DFT results

formula; system; functional; remark; result
near-interfacial O_i defect in an a-HfO2/a-InGaZn4O7 stack; 0.1 Å into the amorphous InGaZn4O7 from interface 2, bonded to 2 O at charge +2, bonded to 1 Ga + 1 Hf + 1 Zn at charge -2; TASK; "one site in one model; the same calculation in HSE06 missed its lab check"; transition level above valence band of amorphous InGaZn4O7 (+1/0) 1.11 eV
Zn_Al point defect close to the interface of amorphous Al2O3 on amorphous InGaZn4O7; 5.2 Å into the amorphous Al2O3 from interface 1, at a site bonded to 4 O; TASK; "one site in one model; one charge is only metastable; the glass itself may hold the carrier; involves a charge at which the stack's own anions bond to each other; the same calculation in HSE06 missed its lab check"; "transition level above valence band of amorphous InGaZn4O7 (+1/0) -0.18 eV; transition level above valence band of amorphous InGaZn4O7 (+1/-1) -0.13 eV"